Crystal  System  Functional  Remark  Result
unsupported 6-cation-layer (100) slab cleaved from ferroelectric o-HfO2 (Pca21)  polar axis c, 1×2 cell, bare, doped with 2 Y for Hf and 1 O vacancy per 51 Å² cell, dopants in the outermost cation layer  r2SCAN+rVV10  not checked against measurements; the doped film is only metastable  effective coordination number averaged over Y sites 4.85; avg. bond length (Y) 2.233 angstrom; average Bader charge on the yttrium atoms 2.23 e; closest Y···Y contact distance 4.32 angstrom; min. V_O–Y spacing 2.56 angstrom; average bond vector change in regions remote from the dopants 0.03 angstrom
freestanding (0001)-oriented α-Al2O3 (corundum structure, R-3c) film 7 cation layers thick  indexed on a 4.8 × 4.8 × 13.0 Å cell, 2×2 cell, bare, doped with 1 Y for Al per 78 Å² cell, dopants in the outermost cation layer  r2SCAN+rVV10  not checked against measurements  effective coordination number averaged over Y sites 3.0; avg. bond length (Y) 2.021 angstrom; average Bader charge on the yttrium atoms 2.14 e; average bond vector change in regions remote from the dopants 0.00 angstrom
unsupported 6-cation-layer (100) slab cleaved from ferroelectric o-ZrO2 (Pca21)  polar axis c, 1×2 cell, bare, doped with 2 Y for Zr and 1 O vacancy per 51 Å² cell, dopants in the second cation layer  r2SCAN+rVV10  not checked against measurements; the doped film is only metastable  effective coordination number averaged over Y sites 5.85; avg. bond length (Y) 2.237 angstrom; average Bader charge on the yttrium atoms 2.21 e; closest Y···Y contact distance 3.72 angstrom; min. V_O–Y spacing 2.02 angstrom; average bond vector change in regions remote from the dopants 0.02 angstrom